Simulation summary

We ran PBE0 on AgCuP2N4 in I-4 and found that its calculated smallest direct gap is 4.763 eV.
When YLaLi2S4 in I-4m2 (using the Li2YLuS4 cell parameters) is calculated with hybrid DFT (HSE06), the lowest photon energy hν with α ≥ 10 μm⁻¹ is 3.553 eV, the reflectivity at 589 nm is 18.77 %, the refractive index at 589 nm is 2.529, the absorption index k at 589 nm is 0.000, the refractive index at 193 nm is 2.409 and the absorption index k at 193 nm is 1.467.
When Ge2TeSe in P4/mmm is calculated with rev-vdW-DF2 (remark: without LO-TO splitting), the highest phonon wavenumber at q = 0 (without LO–TO splitting) is 88 cm⁻¹.
We ran hybrid DFT (HSE06) on Ag3Au2Y3 in P-62m (+3% strain applied along the [11-20] axis) and found that its calculated E_g is 0.00 eV.